Formula & Space group & Case & Theory & Remark & Result \\
\hline
HfIr3(110) [Pm-3m] with a W(110) [Im-3m] overlayer & - & - & r2SCAN+rVV10 & - & work of separation 5.94 J/m²; shortest distance across 2.52 Å; contact potential 0.164 eV \\
TlSbTe2(10-14) [R-3m] with a BaS(100) [Fm-3m] overlayer & - & - & r2SCAN+rVV10 & - & work of separation 0.607 J/m²; shortest distance across 3.07 Å; interface dipole -1.38 eV \\
NaMgAs(001) [P4/nmm] with a Ti(0001) [P63/mmc] overlayer & - & - & r2SCAN+rVV10 & this method failed a lab check: work of separation & work of separation 0.749 J/m² \\
Ti3P & Pnma & (122) surface & GGA-PBEsol & - & work function 3.78 eV \\
PbClF(001) [P4/nmm]/ThOTe(001) [P4/nmm] interface & - & - & r2SCAN+rVV10 with HSE06 band edges & - & valence offset (film less substrate) -2.51 eV; conduction offset (film less substrate) 1.24 eV \\
Ba3TiO5 & R3c & - & DD-r2SCANH with spin-orbit coupling & - & excess of the least direct gap over the band gap by DD-r2SCANH 0.00 eV \\
Ta2SiC & P63/mmc, No. 194 & - & r²SCAN & - & bulk modulus 237 GPa \\
In0.8125Al0.1875As/In0.0625Al0.625Ga0.3125As0.1875Sb0.8125 on In0.875Al0.125As(001) & - & - & HSE06 + SOC & - & electron barrier from the first layer into the second 1.11 eV; hole barrier from the first layer into the second -0.421 eV; calculated first layer's gap 0.676 eV; calculated second layer's gap 1.37 eV \\